Computed values

PBEsol run on polar orthorhombic (Pca21) ZrO2 with Mg on 3.12% of the cation sites and compensating vacancies on 1.56% of the O sites, (111) film at -2% biaxial strain, one quasi-random Zr31MgO63 cell, single domain, axis 1 the long one and 3 along the polarization as counted from fluorite (remark: not checked against measurements) finished: d33,f (clamped film, out-of-plane) = -3.66 pm/V
scalar-relativistic ωB97M-V run on an isolated pair of neutral F and Pt atoms, lowest electronic state found, head-on collision, by centre-of-mass energy (remark: not checked against measurements) finished: turning-point distance for a collision energy of 1000 eV = 0.507 Å, turning-point distance for a collision energy of 3000 eV = 0.3453 Å
DD-PBE0 run on an O vacancy in amorphous In-Ga-Zn oxide (In:Ga:Zn = 3:1:1), mean over samples, Fermi level at the conduction band minimum, against ½O2 (remark: a learned potential made the glass; not checked against measurements) finished: defect formation energy at the lowest-energy site, q = +2 = 2.25 eV, defect formation energy at the lowest-energy site, q = 0 = 2.43 eV
r2SCAN+rVV10 run on antipolar orthorhombic (Pbca) Hf0.5Zr0.5O2 doped with 3.12 cat.% Mg, charge-compensated by oxygen vacancies on 1.56% of the O sites, εxx = εyy = -1% referred to the polar phase's (111) plane, this phase's own lowest-energy orientation, one SQS realization, Zr16Hf15MgO63 finished: effective coordination number of O = 3.4, average first-shell bond length of O = 2.131 Å
rev-vdW-DF2 run on the reaction AlCpCl* → Al(Cp)* + Cl* on Al/Co-terminated CoAl(110) (remark: this method missed its lab check) finished: forward activation barrier from the adsorbed reactant = 0.84 eV
harmonic transition-state theory on rev-vdW-DF2 run on O2 dissociation (O2* → 2 O*) on Ir(111) with 2.9 preadsorbed CH2CHCH2 per nm², cell cross-section 1.03 nm^2 (remark: this method missed its lab check on clean surfaces' barriers; any barrier to entering the layer is left out) finished: log10 γ (reaction probability per gas-phase collision with the surface, no blocking by the layer, 300 °C) = 0.0
rev-vdW-DF2//r2SCAN+rVV10 run on amorphous TiO2 with 4.1 OH per nm², reaction [C2H5O]* + Ru(tmm)(CO)3 → [C2H5O]Ru(tmm)(CO)2* + CO (Ru(tmm)(CO)3 = tricarbonyl(trimethylenemethane)ruthenium) at a full inhibitor layer of ethanol (bound by EtOH + OH* → C2H5O* + H2O; 4.1 per nm²), 1.46 nm² cell (remark: not checked against measurements; one patch of a glass that a learned potential made) finished: reaction energy to the adsorbed products, relative to the separated reactants = 0.84 eV
PBEsol on HSE06 geometries run on low quartz (silicon(IV) oxide), Tc atom occupying a Si lattice site (TcSi), q = +2, S = 1/2, approximately C2 symmetry finished: total net spin on oxygen atoms = 0.37 electrons, total net spin on silicon atoms = 0.02 electrons, total net spin on technetium atoms = 0.61 electrons
RPBE on rescaled r2SCAN geometries run on nickel monoaluminide (NiAl) in Pm-3m, free-standing (110) slab, 1.82 nm thick,, slab of 9 atomic layers, ordered H adlayer (8.6 atoms/nm²) on the top surface, 300 K, transport along [001] (remark: not checked against measurements) finished: ballistic conductance per unit width at E − EF = -0.2 eV = 19.9 G₀/nm, ballistic conductance per unit width at E − EF = -0.1 eV = 19.4 G₀/nm, ballistic conductance per unit width at E − EF = +0.1 eV = 18.6 G₀/nm, ballistic conductance per unit width at E − EF = +0.2 eV = 17.8 G₀/nm
r2SCAN+rVV10 run on polar orthorhombic (Pca21) HfO2, (011) film at +1% biaxial strain, lowest unconstrained path found for polarization reversal in 32 formula units (remark: not checked against measurements; the saddle is unconfirmed) finished: polarization reversal barrier = 29.3 meV per formula unit
PBEsol on HSE06 geometries run on ZB gallium monoarsenide, Ga vacancy (VGa), charge -2, spin 1/2, about C3v symmetry, nucleus: Ga with 4 As at 2.44 to 2.49 Å, 5.97 Å from the atom with the most spin, mean of 3 alike (remark: sensitive to the k-mesh) finished: Voronoi spin population of the atom = 0.014 electrons
HSE06 on r2SCAN geometries run on amorphous InGaZnO4, Zn atom (neighbours O at 1.89, 1.93, 2.02 and 2.20 Å; H at 1.75 Å; nearest metal Ga at 2.96 Å; 1.75 Å from the defect) at interstitial H (charge 0; as H on metal; nearest metals Zn at 1.8 Å, Zn at 2.3 Å, In at 3.2 Å, Ga at 3.2 Å and In at 3.3 Å) (remark: a learned potential made the glass; the structure isn't a minimum in HSE06; this form is never the stable one in HSE06) finished: l = 0 component of the spin population in the atom's PAW augmentation sphere = -0.012 electrons, p-orbital spin population in the atom's PAW sphere = 0.021 electrons, l = 2 spin population in the atom's PAW augmentation sphere = 0.074 electrons